An O atom (bonded to 1 Ga and 3 Zn; 3.20 Å from the defect) at an O vacancy holding one H (charge -1; as H on metal; the missing O was bonded to 1 In and 2 Zn; nearest metals In at 1.7 Å, Zn at 1.8 Å, Zn at 1.9 Å, Zn at 2.5 Å and Zn at 3.2 Å) in low-density amorphous InGaZnO4 (5.24 g/cm³) was studied in r2SCAN (remark: such values missed their lab check; a learned potential made the glass; metals trap two of the electrons, and in HSE06 such forms are almost never as stable as charge +1), where its NQCC C_Q for ¹⁷O equals -2.72 MHz and its quadrupole asymmetry parameter η equals 0.57.